DFT results

thermal ALD of TiSi2 on Si-terminated C54-TiSi2(111) from Ti(CH3)2Cp2, then SiH2Cl2, doses: 10 Pa for 2 s then 100 Pa for 10 s, with 5 s purges
functional: a mean-field microkinetic model on rev-vdW-DF2 (worse than guessing on published processes)
remark: this model missed its lab check; the model has no sink for the precursor's carbon, so any that stays limits growth; saturation is unsure, as dense layers rebuild the surface; no growth of TiSi2, with solid C favoured; that may be false, as this functional puts deposition too far uphill; not yet steady
net areal density of Si atoms added per cycle at 400 °C: 0.010 atoms/nm²
net areal density of Ti atoms added per cycle at 400 °C: 0.0052 atoms/nm²